Calculated properties

Q: What does HSE06 hybrid DFT give for Zn(C) in diamond (carbon) (q = -2) (remark: from a small supercell, whose images affect the defect strongly)?
A: The nearest-neighbor Zn–C distance (4 C atoms) is 1.78 Å and the Zn–C stretching force constant for the 4 nearest C neighbors is 23.9 eV/Å².